Computed values

Compound	Case	Method	Remark	Result
reaction Ir(C2H4)2(Cp)* → Ir(C2H4)2* + (Cp)* on Ir(100)	-	r²SCAN+rVV10//rev-vdW-DF2	the same calculation in rev-vdW-DF2 missed its lab check; DFT didn't follow the whole path	ETS − EIS, with the adsorbed reactant as initial state 0.20 eV; saddle-point energy with respect to the gaseous reactant -1.80 eV
conversion of surface-bound HCOOH to surface-bound HCOO and one H adatom on Ru(0001) with acac preadsorbed at an areal density of 2.5 nm⁻²	1.59 nm² cell, acac: acetylacetonate	r²SCAN+rVV10//rev-vdW-DF2	the same calculation in rev-vdW-DF2 missed its lab check on clean surfaces' barriers	ETS − EIS, with the adsorbed reactant as initial state 0.47 eV; reverse barrier height, Eb,rev, from products at infinite separation on the surface 1.84 eV
the reaction AlBr* → Al* + Br* on Al-terminated D023-ZrAl3(110)	-	rev-vdW-DF2	this method missed its lab check	ETS − EIS, with the adsorbed reactant as initial state 0.23 eV; saddle-point energy with respect to the gaseous reactant -1.69 eV
the reaction CHCCO* → CHC* + CO* on Rh(100)	-	optB88-vdW//rev-vdW-DF2	the same calculation in rev-vdW-DF2 missed its lab check	ETS − EIS, with the adsorbed reactant as initial state 0.44 eV
the reaction CH3N(CH3)CH2CH2N(CH2)CH2* → CH3N(CH3)CH2CH2NCH2* + CH2* on Co/Si-terminated CoSi2(110)	-	rev-vdW-DF2	this method missed its lab check	ETS − EIS, with the adsorbed reactant as initial state 0.59 eV
reaction SiClN(CH3)2* → N(CH3)2* + SiCl* on Mo/Si-terminated tetragonal MoSi2(110)	-	optB88-vdW//rev-vdW-DF2	the same calculation in rev-vdW-DF2 missed its lab check	ETS − EIS, with the adsorbed reactant as initial state 0.88 eV
the reaction CCHCHCHC* → CHCHCHC* + C* on Al/Cu-terminated θ-CuAl2(101)	-	r²SCAN+rVV10//rev-vdW-DF2	the same calculation in rev-vdW-DF2 missed its lab check; the surface itself rearranges	ETS − EIS, with the adsorbed reactant as initial state 1.44 eV
CH3C(C)C(CH)CH3(a) → CH3C(C)C(C)CH3(a) + H(a) on RuAl(110)-Al/Ru	-	RPBE//rev-vdW-DF2	-	ETS − EIS, with the adsorbed reactant as initial state 0.19 eV
the reaction Ti(N(CH3)2)2Cl2* → Ti(CH3NCH2)(N(CH3)2)Cl2* + H* on Al-terminated Al3Ti(110) precovered with 2.9 CH3CH(CH2)CH3 per nm²	1.4 nm² cell	r²SCAN+rVV10//rev-vdW-DF2	the same calculation in rev-vdW-DF2 missed its lab check on clean surfaces' barriers; the layer rearranges into a higher form than its reference, and a lower one may exist; the search may have missed a lower arrangement of the layer	ETS − EIS, with the adsorbed reactant as initial state 1.63 eV; saddle-point energy with respect to the gaseous reactant 0.29 eV; ETS(covered) − ETS(clean), both relative to the gas phase 0.92 eV
the reaction SiH3Cl* → SiH3* + Cl* on Si-terminated PtSi(011) (axes b < a < c) precovered with 3.8 CH2CHCH2 per nm²	1.58 nm² cell	rev-vdW-DF2	this method missed its lab check on clean surfaces' barriers; the barrier may be too high, as the path starts above the reactants' lowest state	ETS − EIS, with the adsorbed reactant as initial state 1.06 eV; reverse barrier height, Eb,rev, from products at infinite separation on the surface 1.77 eV; saddle-point energy with respect to the gaseous reactant 0.70 eV; ETS(covered) − ETS(clean), both relative to the gas phase 0.59 eV
the reaction H2O* → OH* + H* on Si-terminated Mo3Si(110) precovered with 17.7 O per nm²	1.35 nm² cell	RPBE//rev-vdW-DF2	the surface itself rearranges; the layer rearranges into a lower form than its reference; the layer has a lower arrangement that the search missed; the barrier may be far too high, as the path may not begin at the reactant's lowest pose; counts from the reactant's rearranged layer; the top may be too high, as its layer is in a higher form than the reactant's; may include a further rebuilding of the surface; only an estimate, as no saddle converged	ETS − EIS, with the adsorbed reactant as initial state 2.73 eV
the reaction Mo(cyclo[CCHCHCHCH])(CO)2(NO)* → Mo(CO)2(NO)* + cyclo[CCHCHCHCH]* on Mo(321)	-	r²SCAN+rVV10//rev-vdW-DF2	the same calculation in rev-vdW-DF2 missed its lab check; an adsorbate's ring lies on the surface, and has nearly left its metal	ETS − EIS, with the adsorbed reactant as initial state 1.37 eV
dissociation step Mo(NH2)(CO)4(ad) → Mo(CO)4(ad) + NH2(ad) on β-Mo2N(001) with mixed Mo/N termination	-	r²SCAN+rVV10//rev-vdW-DF2	the same calculation in rev-vdW-DF2 missed its lab check; a ligand is bound by another atom than usual	ETS − EIS, with the adsorbed reactant as initial state 0.89 eV
SiH3N(C(CH3)(NCH(CH3)2))(CH(CH3)2)(a) → SiH2N(C(CH3)(NCH(CH3)2))(CH(CH3)2)(a) + H(a) over NiSi(010) (Ni/Si-terminated, axes b < a < c)	-	optB88-vdW//rev-vdW-DF2	the same calculation in rev-vdW-DF2 missed its lab check; a lower, chelated state may have been missed	ETS − EIS, with the adsorbed reactant as initial state 0.05 eV
reaction Al(C2H5)2(EtCp)* → Al(C2H5)(EtCp)* + C2H5* on Al-terminated NiAl(100)	-	optB88-vdW//rev-vdW-DF2	the same calculation in rev-vdW-DF2 missed its lab check; an adsorbate's ring lies on the surface, and has nearly left its metal	ETS − EIS, with the adsorbed reactant as initial state 0.54 eV
WCl6* → WCl5* + Cl* on the Si-terminated tetragonal WSi2(112) surface with 3.2 N(CH3)2/nm² preadsorbed	slab cell with a surface area of 1.24 nm²	r²SCAN+rVV10//rev-vdW-DF2	the same calculation in rev-vdW-DF2 missed its lab check on clean surfaces' barriers; it may split as it lands	ETS − EIS, with the adsorbed reactant as initial state 0.05 eV
the reaction SiF(CH3)2* → SiFCH3* + CH3* on Pt(111)	-	r²SCAN+rVV10//rev-vdW-DF2	the same calculation in rev-vdW-DF2 missed its lab check	ETS − EIS, with the adsorbed reactant as initial state 0.35 eV
reaction Hf(CH3O)(MeCp)2(CH3)(NH3)* → Hf(CH3O)(MeCp)2(CH3)* + NH3* on Hf/N-terminated HfN(100)	-	optB88-vdW//rev-vdW-DF2	the same calculation in rev-vdW-DF2 missed its lab check; the barrier may be far too high, as the path may not begin at the reactant's lowest pose; only an estimate, as no saddle converged	ETS − EIS, with the adsorbed reactant as initial state 1.18 eV
the reaction Ti(CH3CH(CH3)O)3* → Ti(CH3CH(CH3)O)2* + CH3CH(CH3)O* on Si/Ti-terminated C54-TiSi2(131) (axes a < b < c)	-	r²SCAN+rVV10//rev-vdW-DF2	the same calculation in rev-vdW-DF2 missed its lab check; the barrier may be too low, as DFT didn't follow the whole path	ETS − EIS, with the adsorbed reactant as initial state 1.45 eV
surface reaction Al(N(CH3)2)Cl2(ads) → AlCl2(ads) + N(CH3)2(ads) on the Al termination of Ni2Al3(10-11)	-	RPBE//rev-vdW-DF2	-	ETS − EIS, with the adsorbed reactant as initial state 0.93 eV; saddle-point energy with respect to the gaseous reactant -0.86 eV
cleavage of SiH3Cl* into SiH2Cl* and H* on CoSi(100) with Co/Si termination and 1.9 preadsorbed EtCp per nm²	slab cell with a surface area of 1.56 nm²	rev-vdW-DF2	this method missed its lab check on clean surfaces' barriers; it may split as it lands	ETS − EIS, with the adsorbed reactant as initial state 0.47 eV
CH2CCH* dissociating to CH2CC* + H* on Al/Cu-terminated η2-CuAl(001) (b < c < a)	-	rev-vdW-DF2	this method missed its lab check	ETS − EIS, with the adsorbed reactant as initial state 1.27 eV